{"formula": "monoclinic CoZr2S4", "sg": "Cm", "case": "(010) surface, 5.4-Å-thick slab", "xc": "PBEsol+DMFT", "maximum dynamically screened moment of a d shell in the paramagnetic state [Bohr magnetons]": 1.639, "largest unscreened (instantaneous) d-shell local moment [Bohr magnetons]": 1.870}
{"formula": "hexagonal AlCo3Sc2", "sg": "P63/mmc", "case": "(10-10) surface, 4.3-Å-thick slab", "xc": "PBEsol+DMFT", "maximum dynamically screened moment of a d shell in the paramagnetic state [Bohr magnetons]": 0.907, "largest unscreened (instantaneous) d-shell local moment [Bohr magnetons]": 1.544, "quasiparticle mass renormalization": 1.997}
{"formula": "V6IrAu", "sg": "Pm-3", "xc": "PBEsol+DMFT", "maximum dynamically screened moment of a d shell in the paramagnetic state [Bohr magnetons]": 0.261, "largest unscreened (instantaneous) d-shell local moment [Bohr magnetons]": 1.904, "quasiparticle mass renormalization": 1.308}
{"formula": "Heusler FeCo2Si", "case": "Sb_Si defect, sublattice concentration 1/8", "xc": "PBEsol+DMFT", "maximum dynamically screened moment of a d shell in the paramagnetic state [Bohr magnetons]": 2.525, "largest unscreened (instantaneous) d-shell local moment [Bohr magnetons]": 2.725}
{"formula": "Pd2PtCo3", "case": "(100) thin film, thickness: approx. 11 Å, indexing: ordered cell", "xc": "PBEsol+DMFT", "maximum dynamically screened moment of a d shell in the paramagnetic state [Bohr magnetons]": 1.822, "largest unscreened (instantaneous) d-shell local moment [Bohr magnetons]": 1.969}
{"formula": "tetragonal AuNi", "sg": "P4/nmm", "case": "(001) surface, 13.9-Å-thick slab", "xc": "PBEsol+DMFT", "maximum dynamically screened moment of a d shell in the paramagnetic state [Bohr magnetons]": 0.414, "largest unscreened (instantaneous) d-shell local moment [Bohr magnetons]": 1.024, "quasiparticle mass renormalization": 2.627}
{"formula": "tetragonal Fe2B", "sg": "I4/mcm", "case": "(100) surface, 10.0-Å-thick slab", "xc": "PBEsol+DMFT", "maximum dynamically screened moment of a d shell in the paramagnetic state [Bohr magnetons]": 2.302, "largest unscreened (instantaneous) d-shell local moment [Bohr magnetons]": 2.611}
{"formula": "orthorhombic CuRuO4", "sg": "Pnc2", "xc": "PBEsol+DMFT", "maximum dynamically screened moment of a d shell in the paramagnetic state [Bohr magnetons]": 0.341, "largest unscreened (instantaneous) d-shell local moment [Bohr magnetons]": 1.738}
{"formula": "monoclinic GeCu2O4", "sg": "C2/c", "xc": "PBEsol+DMFT", "maximum dynamically screened moment of a d shell in the paramagnetic state [Bohr magnetons]": 0.856, "largest unscreened (instantaneous) d-shell local moment [Bohr magnetons]": 0.939}
{"formula": "hexagonal In4Co2Sc3", "sg": "P-6", "xc": "PBEsol+DMFT", "maximum dynamically screened moment of a d shell in the paramagnetic state [Bohr magnetons]": 0.482, "largest unscreened (instantaneous) d-shell local moment [Bohr magnetons]": 1.444}
{"formula": "Pd2P", "sg": "Fm-3m", "xc": "PBEsol+DMFT", "maximum dynamically screened moment of a d shell in the paramagnetic state [Bohr magnetons]": 0.029, "largest unscreened (instantaneous) d-shell local moment [Bohr magnetons]": 0.800, "quasiparticle mass renormalization": 1.043}
{"formula": "CoAg3Al3", "sg": "R3m", "case": "neutral Al vacancy (site 3 of 3), 28-atom cell", "xc": "PBEsol+DMFT", "maximum dynamically screened moment of a d shell in the paramagnetic state [Bohr magnetons]": 0.599, "largest unscreened (instantaneous) d-shell local moment [Bohr magnetons]": 1.510}
{"formula": "cubic ZnCoRhMn", "sg": "F-43m", "case": "Co_Mn^0 defect, simulation box of 32 atoms", "xc": "PBEsol+DMFT", "maximum dynamically screened moment of a d shell in the paramagnetic state [Bohr magnetons]": 3.616, "largest unscreened (instantaneous) d-shell local moment [Bohr magnetons]": 3.768}
{"formula": "cubic PtFe4Mo", "sg": "F-43m", "xc": "PBEsol+DMFT", "maximum dynamically screened moment of a d shell in the paramagnetic state [Bohr magnetons]": 1.396, "largest unscreened (instantaneous) d-shell local moment [Bohr magnetons]": 2.196}
{"formula": "hexagonal VSe2", "sg": "P63/mmc", "xc": "PBEsol+DMFT", "maximum dynamically screened moment of a d shell in the paramagnetic state [Bohr magnetons]": 0.660, "largest unscreened (instantaneous) d-shell local moment [Bohr magnetons]": 1.951}
{"formula": "trigonal Pt2VSe6", "sg": "P-31m", "case": "In_Pt defect, In doping level: 16.7%", "xc": "PBEsol+DMFT", "maximum dynamically screened moment of a d shell in the paramagnetic state [Bohr magnetons]": 1.632, "largest unscreened (instantaneous) d-shell local moment [Bohr magnetons]": 2.245}
{"formula": "tetragonal Fe2YGe2", "sg": "I4/mmm", "case": "(100) surface, 3.9-Å-thick slab", "xc": "PBEsol+DMFT", "maximum dynamically screened moment of a d shell in the paramagnetic state [Bohr magnetons]": 1.196, "largest unscreened (instantaneous) d-shell local moment [Bohr magnetons]": 2.052, "quasiparticle mass renormalization": 2.789}
{"formula": "Rb6Ag3Cr3SeCl17", "sg": "P1", "xc": "PBEsol+DMFT", "maximum dynamically screened moment of a d shell in the paramagnetic state [Bohr magnetons]": 3.128, "largest unscreened (instantaneous) d-shell local moment [Bohr magnetons]": 3.288}
{"formula": "triclinic V2Hf3Se10", "sg": "P-1", "case": "Bi_Se defect (site 4 of 5), sublattice concentration 1/20", "xc": "PBEsol+DMFT", "maximum dynamically screened moment of a d shell in the paramagnetic state [Bohr magnetons]": 2.010, "largest unscreened (instantaneous) d-shell local moment [Bohr magnetons]": 2.472}
{"formula": "monoclinic Zr2Fe2CSi2", "sg": "C2/m", "case": "(100) surface, 7.9-Å-thick slab", "xc": "PBEsol+DMFT", "maximum dynamically screened moment of a d shell in the paramagnetic state [Bohr magnetons]": 1.603, "largest unscreened (instantaneous) d-shell local moment [Bohr magnetons]": 2.189, "quasiparticle mass renormalization": 2.637}
{"formula": "monoclinic CrNbB2", "sg": "Pm", "xc": "PBEsol+DMFT", "maximum dynamically screened moment of a d shell in the paramagnetic state [Bohr magnetons]": 0.245, "largest unscreened (instantaneous) d-shell local moment [Bohr magnetons]": 1.893, "quasiparticle mass renormalization": 1.203}
{"formula": "orthorhombic NiFeZr6", "sg": "Fmmm", "xc": "PBEsol+DMFT", "maximum dynamically screened moment of a d shell in the paramagnetic state [Bohr magnetons]": 0.533, "largest unscreened (instantaneous) d-shell local moment [Bohr magnetons]": 1.784, "quasiparticle mass renormalization": 1.227}
{"formula": "monoclinic WCrN2", "sg": "Cm", "case": "Cr_N^0 defect (site 1 of 2), simulation box of 32 atoms", "xc": "PBEsol+DMFT", "maximum dynamically screened moment of a d shell in the paramagnetic state [Bohr magnetons]": 1.708, "largest unscreened (instantaneous) d-shell local moment [Bohr magnetons]": 2.431}
{"formula": "tetragonal Ni2Pd4Fe8CuMn", "sg": "I4/mmm", "xc": "PBEsol+DMFT", "maximum dynamically screened moment of a d shell in the paramagnetic state [Bohr magnetons]": 2.473, "largest unscreened (instantaneous) d-shell local moment [Bohr magnetons]": 2.966}